First-principles data

crystal & symmetry & case & functional & remark & result \\
\hline
In3Ga2AlAs6 & Pm & - & r2SCAN & - & unit-cell parameter a 7.211 Å; lattice parameter b 4.162 Å; cell parameter along the c axis 10.22 Å \\
Ca5Ag4Zn(110) surface & P4/mmm & d_slab = 5.2 Å & PBEsol & - & surface energy σ 0.67 J/m² \\
KNaEuNbO5 & P4/nmm & ruthenium-on-niobium substitution, site fraction 1/4 & PBEsol & - & net μ_spin per cell 25 μB; maximum site-projected spin moment 6.207 μB \\
Ta5Pd & Cmmm & - & EAM (force field) & - & Voigt–Reuss–Hill shear modulus 60.82 GPa; Young's modulus E in the Hill approximation 164.3 GPa; ν_H 0.351; polycrystalline longitudinal sound velocity 4.118 km/s; aggregate shear-wave velocity V_S 1.973 km/s; Debye characteristic temperature from elastic data 252.5 K \\
Nb2PtPd9 & P4/mmm & neutral niobium-site vacancy, 24 atoms/cell & HSE06 & doubtful & DOS within ~0.4 eV of E_F 0.448 states/eV per atom \\
hexagonal ditungsten trinitride & - & fluorine-on-nitrogen substitution (6-fold site), 16.7% F doping & r2SCAN+D3(BJ) & - & DOS within ~0.4 eV of E_F 0.455 states/eV per atom \\
Ni2AuCu8(001) surface & C2/m & d_slab = 11.0 Å & HSE06 & - & theoretical energy gap 0.00 eV \\
SrGeF & - & (11-20) film, about 8 Å thick (on the ordered crystal's own axes), with Sn for the outermost Ge & HSEsol & - & theoretical minimum vertical band gap 0.564 eV \\
LaScPd6 & P4/mmm & neutral scandium on the lanthanum site, 32 atoms/cell & optB86b-vdW & - & DOS within ~0.4 eV of E_F 0.564 states/eV per atom \\
Ti3MoC4(100) surface & I4/mmm & d_slab = 8.6 Å & HSE06 & doubtful: it includes the strain energy of another functional's geometry & surface energy σ 1.56 J/m² \\
Al2TeSe4 & I4/m & - & PET-OMAD-S (machine-learned potential) & - & E_form -0.59 eV atom⁻¹ \\
Y2Pt3PdGa2 & P3m1 & neutral gallium self-interstitial, 32-atom supercell, referenced to the pure elements & r2SCAN+rVV10 & doubtful: it includes the strain energy of another functional's geometry & formation energy -0.06 eV \\